crystal	space group	system	theory	remark	substitutional energy [eV]
CdZn6S7	R3m	Bi on the Zn site (site 2 of 6), on 1 of 18 sublattice sites	HSE06	doubtful: it includes the strain energy of another functional's geometry	3.35
cryolite-type sodium hexafluorovanadate(III)	-	Zr on the vanadium site, on 1 of 4 sublattice sites	PBEsol	-	-2.90